La2Pd6Al (P-3m1)
functional: HSE06 hybrid DFT
calculated band gap: 0.00 eV